Simulation summary

YCoRuGe2 (space group I-4m2), (100) surface, 4.0 Å film by HSE06 → density of electronic states g(E) within roughly 0.2 eV on either side of the Fermi level 0.235 states/eV per atom, spin polarisation near the Fermi level 4.77 %
RuPt2Au (space group R-3m), (11-20) surface, 4.1 Å film by PBEsol → density of electronic states g(E) within roughly 0.2 eV on either side of the Fermi level 1.497 states/eV per atom
Sc3Pt2Al (space group Immm) by HISS+SOC → density of electronic states g(E) within roughly 0.2 eV on either side of the Fermi level 0.425 states/eV per atom
Ga2PtMgSr (space group Imm2, orthorhombic), (100)-oriented surface, 4.4 Å film by HSE06 (remark: doubtful) → density of electronic states g(E) within roughly 0.2 eV on either side of the Fermi level 0.508 states/eV per atom
Zn3PtSc3Si2 (space group P-62m, hexagonal), (10-10)-oriented surface, 22.5 Å film by r²SCAN+SOC → density of electronic states g(E) within roughly 0.2 eV on either side of the Fermi level 0.353 states/eV per atom
Ga2CoMg, (010) film, about 7 Å thick (on the ordered crystal's own axes), with Sn for the outermost Ga by TM → density of electronic states g(E) within roughly 0.2 eV on either side of the Fermi level 0.674 states/eV per atom
ZrS (space group P4/nmm), (100) surface, 12.5 Å film by r²SCAN → density of electronic states g(E) within roughly 0.2 eV on either side of the Fermi level 0.485 states/eV per atom
Ga3PtMg (space group I4mm, tetragonal) by MS-B86bl → density of electronic states g(E) within roughly 0.2 eV on either side of the Fermi level 0.333 states/eV per atom
Mg3RuPd2Sn3 (space group P-62m), (10-10) surface, 19.7 Å film by HSE06 (remark: doubtful) → density of electronic states g(E) within roughly 0.2 eV on either side of the Fermi level 0.376 states/eV per atom
NiNbAs (space group Pnma, orthorhombic), (100)-oriented surface, 9.4 Å film by r²SCAN → density of electronic states g(E) within roughly 0.2 eV on either side of the Fermi level 0.628 states/eV per atom
AlIr2TaSr (space group I-4m2, tetragonal), (100)-oriented surface, 6.3 Å film by r²SCAN → density of electronic states g(E) within roughly 0.2 eV on either side of the Fermi level 0.593 states/eV per atom
Pd3Au4 (space group Immm), (010) surface, 5.9 Å film by HSE06 → density of electronic states g(E) within roughly 0.2 eV on either side of the Fermi level 0.327 states/eV per atom
Pt5Mn (space group Cmmm, orthorhombic), (100)-oriented surface, 7.7 Å film by r²SCAN → density of electronic states g(E) within roughly 0.2 eV on either side of the Fermi level 0.977 states/eV per atom, spin polarisation near the Fermi level 14.56 %, maximum site-projected spin moment 4.250 Bohr magnetons
YGeS (space group I4/mmm, tetragonal), (100)-oriented surface, 5.6 Å film by LDA (remark: doubtful) → density of electronic states g(E) within roughly 0.2 eV on either side of the Fermi level 0.453 states/eV per atom
niobium disulphide (space group R3m, rhombohedral), sheet, 2 layers by HSE06+D3(BJ) → density of electronic states g(E) within roughly 0.2 eV on either side of the Fermi level 0.517 states/eV per atom
In6TiSc5 (space group Immm, orthorhombic), (001)-oriented surface, 13.3 Å film by r²SCAN → density of electronic states g(E) within roughly 0.2 eV on either side of the Fermi level 0.606 states/eV per atom, spin polarisation near the Fermi level 23.62 %, maximum site-projected spin moment 1.454 Bohr magnetons
BaAg2InSn (space group Imm2), (100) surface, 9.4 Å film by r²SCAN → density of electronic states g(E) within roughly 0.2 eV on either side of the Fermi level 0.318 states/eV per atom
AlGa2Ni4Y (space group R-3m, rhombohedral), (11-20)-oriented surface, 6.0 Å film by HISS → density of electronic states g(E) within roughly 0.2 eV on either side of the Fermi level 0.409 states/eV per atom
La3IrPd2Sn3 (space group P-62m) by HSE06 → density of electronic states g(E) within roughly 0.2 eV on either side of the Fermi level 0.310 states/eV per atom
GaIn2Mg5 (space group I4/mmm, tetragonal), (100)-oriented surface, 11.1 Å film by PBEsol (remark: doubtful) → density of electronic states g(E) within roughly 0.2 eV on either side of the Fermi level 0.459 states/eV per atom
Ni4Cr (space group I4/m, tetragonal), (110)-oriented surface, 11.7 Å film by optB88-vdW → density of electronic states g(E) within roughly 0.2 eV on either side of the Fermi level 1.440 states/eV per atom
Pd3HfSc2Ge3 (space group Amm2, orthorhombic) by r²SCAN+SOC → density of electronic states g(E) within roughly 0.2 eV on either side of the Fermi level 0.563 states/eV per atom
LaNiCuSi2 (space group I-4m2) by AM05 → density of electronic states g(E) within roughly 0.2 eV on either side of the Fermi level 0.446 states/eV per atom
Zn4Ca5Ge, (110) film, about 10 Å thick (on the ordered crystal's own axes) by mBEEF → density of electronic states g(E) within roughly 0.2 eV on either side of the Fermi level 0.708 states/eV per atom